First-principles data

Crystal	Space group	Method	V/N [Å3/atom]
Ru2CoNiAl4	P4mm	PBEsol	12.4